{"formula": "BaSn₄", "sg": "Cmcm", "xc": "r2SCAN meta-GGA", "nearest-neighbour spacing d(Sn–Sn) [Å]": 2.89, "dNN(Ba–Sn) [Å]": 3.57}
{"formula": "SrLaNi₂Sb₂", "sg": "P3̄m1", "xc": "r2SCAN meta-GGA", "free-carrier plasma frequency [eV]": 3.05, "vF,rms [×10⁵ m/s]": 5.30, "product of electrical resistivity ρ and carrier mean free path λ [×10⁻¹⁶ Ω m²]": 28.9, "lowest plasma frequency ωp [eV]": 0.38, "max. plasma freq. [eV]": 3.72, "figure of merit ρλ along the optimal transport axis [×10⁻¹⁶ Ω m²]": 19.4}
{"formula": "C₁₈H₁₂MnNO₇", "sg": "P1̄", "xc": "r2SCAN+rVV10", "atomic volume [A^3/atom]": 11}
{"formula": "CsHgCl₃", "sg": "P3₂", "xc": "r2SCAN+rVV10 shifted to the HSE06 gap", "ordinary refractive index at 589 nm": 1.98, "refractive index n in the crystallographic c direction at λ = 589 nm": 1.99, "measured": "CsHgCl3 (phase not stated): refractive index 1.792"}
{"formula": "Cu₃AsO₄", "sg": "I4̄2m", "xc": "HSE06 hybrid DFT", "calculated band gap Eg [eV]": 0.4}
{"formula": "HfRu₃Al₂", "sg": "P4/mmm", "xc": "r2SCAN meta-GGA", "σ_abs/V for a small spherical nanoparticle in water at λ = 400–700 nm [μm²/μm³]": 11, "σ_abs/V for a small spherical nanoparticle in water at λ = 700–1350 nm [μm²/μm³]": 11}
{"formula": "Sc₃Ir₂In₄", "sg": "P6̄", "xc": "r2SCAN meta-GGA", "saturation magnetisation μ_0M_s [T]": 0.017, "spin polarisation P(EF) [%]": 7}
{"formula": "Ba₂Rh₅Ge₄", "sg": "Fmmm", "xc": "r2SCAN meta-GGA", "(ρλ)_max (worst transport axis) [×10⁻¹⁶ Ω m²]": 43.7}
{"formula": "KZnScF₆", "sg": "Imma", "xc": "r2SCAN meta-GGA", "atomic volume [A^3/atom]": 17}
{"formula": "Ti₅NbIr₆", "sg": "Immm", "xc": "r2SCAN meta-GGA", "absorptive part of the interband relative permittivity at 0.5 eV": 47, "absorptive part of the interband relative permittivity at 0.75 eV": 20, "absorptive part of the interband relative permittivity at 1 eV": 32, "absorptive part of the interband relative permittivity at 1.25 eV": 32, "absorptive part of the interband relative permittivity at 1.5 eV": 31, "absorptive part of the interband relative permittivity at 2 eV": 34}
{"formula": "NaMg2CoH8", "sg": "P-3m1", "xc": "r2SCAN shifted to the HSE06 gap", "long-wavelength index of refraction": 1.85, "clamped-ion dielectric permittivity ε(∞)": 3.41, "n at 589 nm": 1.90, "long-wavelength Δn": 0.075, "optical anisotropy Δn (589 nm)": 0.080, "νd": 23}
{"formula": "La₃Au₂Si₃", "sg": "Cmcm", "xc": "r2SCAN meta-GGA", "mean atoms-in-molecules (AIM) charge on La [e]": 1.54, "mean atoms-in-molecules (AIM) charge on Au [e]": -1.32, "mean atoms-in-molecules (AIM) charge on Si [e]": -0.66}
{"formula": "KLiPaTe₃", "sg": "Cmcm", "xc": "r2SCAN+rVV10", "ΔEf [eV per atom]": -1.2}
{"formula": "V6FeSn", "sg": "Pm-3", "xc": "r2SCAN + spin-orbit coupling", "magnetocrystalline anisotropy constant [MJ/m³]": 0.26, "E_MAE [meV per magnetic atom]": 0.060}
{"formula": "Sr2CuAgSb2", "sg": "P-6m2", "xc": "r2SCAN+rVV10", "electron density-of-states effective mass [mₑ]": 1.1, "conduction band effective density of states Nc at room temperature [cm^-3]": 2.9e+19, "energy separation between the two lowest conduction bands [eV]": 0.10, "effective mass of holes [mₑ]": 0.16, "mh* (DOS) [mₑ]": 0.31, "valence band effective density of states Nv at room temperature [cm^-3]": 4.2e+18}
{"formula": "Nb₃CrB₇", "sg": "Cmcm", "xc": "r2SCAN meta-GGA", "rigidity modulus [GPa]": 216, "modulus of elasticity in tension [GPa]": 517, "Poisson's ratio (μ)": 0.20, "crystal density [g/cm^3]": 6.66, "K [GPa]": 284, "elastic anisotropy (universal index)": 0.02}